amorphous InGaZnO4 of low density (5.53 g/cm³), Ga atom (bonded to 4 O; 3.82 Å from the defect) at an O vacancy (charge 0; the missing O was bonded to 1 In and 2 Ga; nearest metals Ga at 1.6 Å, In at 1.7 Å, Ga at 2.5 Å, Zn at 3.0 Å and Ga at 3.5 Å)
functional: HSE06 on r2SCAN geometries
remark: such values missed their lab check; a learned potential made the glass
quadrupole coupling C_Q of ⁷¹Ga: -10.4 MHz